First-principles data

binary-encounter-Bethe (BEB) theory on Hartree-Fock orbitals with an ωB97M-V threshold gives gaseous MnOBr2 (name: dibromooxomanganese) (remark: not checked against measurements; its ionization threshold is unsure; Hartree-Fock's electronic state may differ from DFT's) a σ_ion (total, electron impact, 12 eV) of 0.186 Å², a σ_ion (total, electron impact, 15 eV) of 1.90 Å², a σ_ion (total, electron impact, 20 eV) of 4.61 Å², a σ_ion (total, electron impact, 30 eV) of 8.09 Å², a σ_ion (total, electron impact, 50 eV) of 10.8 Å² and a σ_ion (total, electron impact, 70 eV) of 11.3 Å².
binary-encounter-Bethe (BEB) theory on Hartree-Fock orbitals with an ωB97M-V threshold gives gaseous SiCl3(NSi2H6) (name: trichloro(disilylamino)silane) (remark: not checked against measurements) a σ_ion (total, electron impact, 12 eV) of 0.225 Å², a σ_ion (total, electron impact, 15 eV) of 1.86 Å², a σ_ion (total, electron impact, 20 eV) of 6.83 Å², a σ_ion (total, electron impact, 30 eV) of 14.0 Å², a σ_ion (total, electron impact, 50 eV) of 19.5 Å² and a σ_ion (total, electron impact, 70 eV) of 20.5 Å².